Q: What does HSE06 on r2SCAN geometries give for an O atom (bonded to 1 In, 1 Ga and 1 Zn; 3.37 Å from the defect) at interstitial H (charge +1; as a hydroxyl; nearest metals In at 2.3 Å, Ga at 2.4 Å, In at 2.5 Å, Ga at 2.6 Å and Ga at 2.9 Å) in amorphous InGaZnO4 (remark: such values missed their lab check; a learned potential made the glass)?
A: The quadrupole coupling C_Q of ¹⁷O is -3.18 MHz.